Within r2SCAN, cubic mercuric fluoride is found to have a relative energy E_rel of the rutile-type polymorph of 50 meV per atom.